Calculations on a C atom (in C6H16HfN2; bonded to 3 H and C; one of 2 alike) of the adsorbed product of the step O-H* + O-Hf(NEtMe)3* → (O)2Hf(NEtMe)2* + HNEtMe (earlier: Hf(NEtMe)4 binds at O-H and loses NEtMe as HNEtMe) on α-cristobalite SiO2(101) surface with 4.9 single silanol groups per nm² (surface coverage 0.61 nm⁻²) with r2SCAN ΔSCF on r2SCAN+rVV10 geometries (remark: not checked against measurements; the product may have lower forms) yield a C 1s core-level shift vs. C bound to 3 H and another C in gas-phase TEMAH of 0.03 eV, an initial-state part of the C 1s shift (relative to C bonded to 3 H and C in gaseous Hf(NEtMe)4) of 0.60 eV and a final-state (screening) part of the C 1s shift (relative to C bonded to 3 H and C in gaseous Hf(NEtMe)4) of -0.57 eV.